Within r2SCAN with HSE06 band edges, substitutional Pm on the Zn site in zinc sulfide in P3m1, trigonal (site 1b at 1/3 2/3 0.38, in the growth that favours it most) (remark: further charges may be stable) is found to have a formation energy at the VBM for charge state +1 of -0.40 eV, a formation energy at the VBM for charge state 0 of 2.87 eV and a formation energy at the VBM for charge state -1 of 6.43 eV. Substitutional Nb on the Sn site in AlSnSbO6 in P-31c, trigonal was studied in r2SCAN with HSE06 band edges (remark: further charges may be stable), where its ZPL energy for hole capture by the 0 charge state equals 3.06 eV, its relaxation energy for hole capture in charge state 0 equals 0.79 eV, its mean phonon energy Eph for capture of a hole by the 0 charge state equals 91 meV, its Huang–Rhys factor S (lower bound, hole capture, q = 0) equals 8.7, its classical barrier height Eb for nonradiative h⁺ capture at q = 0 equals 1.62 eV and its emission peak energy for radiative hole capture in charge state 0 equals 2.26 eV.